Calculated properties

CdF₆Tl₂Zn in P4/mmm, tetragonal, (001) in-plane biaxial strain of +2.4%, no out-of-plane cell relaxation by optB88-vdW -> energy relative to the unstrained cell 9.984 meV/atom, mean in-plane stress, positive in tension 3.845 GPa
FrO₂Pd in Cmcm, orthorhombic by PBEsol -> energy of formation -0.85 eV/atom